Computed values

Calculations on Pt2Sb (Cmc21) with r2SCAN meta-GGA yield a NN Pt–Sb separation of 2.65 angstrom.
With r2SCAN meta-GGA, we obtain for SrCuCrS3 (Cmcm) a NN Cu–S separation of 2.26 angstrom, a NN Cr–S separation of 2.51 angstrom and a NN Sr–S separation of 2.96 angstrom.
With r²SCAN+U, we obtain for F6FrMgNi (Imma, orthorhombic) a NN Ni–F separation of 1.82 angstrom, a NN Mg–F separation of 1.92 angstrom and a NN Fr–F separation of 3.05 angstrom.
With r2SCAN meta-GGA, we obtain for Ra4CaCu2O6(CO3) (Amm2) (remark: Its Cu is formally divalent, but has no moment here. Opposed spins weren't tried, and may lie lower and have a far wider gap, so this state and its values may be false) a NN C–O separation of 1.29 angstrom, a NN Cu–O separation of 1.81 angstrom, a NN Ca–O separation of 2.26 angstrom and a NN Ra–O separation of 2.83 angstrom.
Calculations on Al3Ca3NiSi2 (P-62m, hexagonal) with r2SCAN meta-GGA yield a NN Ni–Al separation of 2.68 angstrom, a NN Al–Si separation of 2.70 angstrom and a NN Ca–Ni separation of 2.85 angstrom.
With r2SCAN meta-GGA, we obtain for AsC2Hf4Se (P-6m2, hexagonal) a NN Hf–C separation of 2.31 angstrom, a NN Hf–As separation of 2.72 angstrom and a NN Hf–Se separation of 2.77 angstrom.
Calculations on MgGaAlSe4 (I-4) with r²SCAN+rVV10 yield a NN Al–Se separation of 2.40 angstrom, a NN Ga–Se separation of 2.41 angstrom and a NN Mg–Se separation of 2.57 angstrom.
With r2SCAN meta-GGA, we obtain for Ni2Rh6W (C2/m, monoclinic) a NN W–Rh separation of 2.59 angstrom, a NN Ni–Rh separation of 2.61 angstrom and a nearest-neighbour spacing d(Rh–Rh) of 2.63 angstrom.